Computed values

crystal  symmetry  system  functional  remark  result  experiment
PtCo4Pd  P2/m  on the lattice of MnCo4Pd  PBEsol+SOC  -  density of states within about 0.2 eV of the Fermi level 0.883 states/eV per atom; largest spin moment on one atom 1.773 μB; largest orbital moment on one atom, in size 0.071 μB  -
In2MnCdF6  Fm-3m  -  PBEsol+DMFT  not the ground state  largest lasting moment of a d shell in the paramagnet 4.900 μB; largest instantaneous moment of a d shell 4.910 μB  -
chalcopyrite zinc tin arsenide  -  -  r²SCAN  -  calculated band gap 0.33 eV  band gap = 0.73 eV (chalcopyrite, at Γ)
Sn2GeSi2  R-3m  -0.8% biaxial strain in the (0001) plane  GGA-PBEsol  -  density of states within about 0.2 eV of the Fermi level 0.150 states/eV per atom; energy relative to the unstrained cell 1.206 meV/atom; mean in-plane stress, positive in tension -1.012 GPa  -